First-principles data

S8 Sn1 Ti2 Zr1 (P2/m, No. 10), Sn_i^{0} defect, 24-atom cell, from the pure elements
functional: SCAN+rVV10
remark: doubtful: it includes the strain energy of another functional's geometry
formation energy: 0.80 eV

Cs3 Rb1 S2 (P-4m2, No. 115), V_S^{0} defect, 24-atom cell, from the pure elements
functional: r2SCAN
formation energy: 4.23 eV

Au5 Cr1 (Cmmm, No. 65), Cr_Au^{0} defect (site 2 of 3), 24-atom cell, Au-rich
functional: HSE06
remark: doubtful: it includes the strain energy of another functional's geometry
formation energy: 0.58 eV

B2 La5 N4 O2 (P-1, No. 2), V_La^{0} defect (6-fold site), 26-atom cell, from the pure elements
functional: PBEsol
remark: doubtful: it relaxed to a cell whose proportions differ from the given one's by over 8%
formation energy: 3.08 eV

Mn2Cl2BrI (Cm), neutral Cl vacancy (site 2 of 2), 24-atom cell, from the pure elements
functional: mBEEF
remark: doubtful: it includes the strain energy of another functional's geometry
formation energy: 3.78 eV

Ta2N (P-31m), neutral H interstitial, 27-atom cell, N-rich
functional: SevenNet-0 (machine-learned potential)
formation energy: 0.64 eV

Hf3 In3 Ti2 (P6_3/mcm, No. 193), V_In^{0} defect, 32-atom cell, from the pure elements
functional: PBEsol
formation energy: 2.98 eV

Li10N3Br (P-6m2), neutral Li vacancy (12-fold site), 28-atom cell, from the pure elements
functional: BLYP
formation energy: 2.70 eV

As2 Bi1 La4 Se1 (P2/m, No. 10), As_Se^{0} defect, 32-atom cell, from the pure elements
functional: PBEsol
formation energy: 1.13 eV

Al7 As5 P2 (Imm2, No. 44), P_As^{0} defect (site 1 of 3), 28-atom cell, from the pure elements
functional: optB88-vdW
remark: doubtful: it includes the strain energy of another functional's geometry
formation energy: -0.39 eV

ruthenium(III) bromide (RuBr3) (P6_3/mcm, No. 193), Cu_i^{0} defect, 24-atom cell, Ru-rich
functional: optB86b-vdW
remark: doubtful: it includes the strain energy of another functional's geometry
formation energy: 0.30 eV

Cs1 H1 Se1 (P-1, No. 2), V_Cs^{0} defect, 36-atom cell, from the pure elements
functional: LDA
remark: doubtful: it includes the strain energy of another functional's geometry
formation energy: 3.62 eV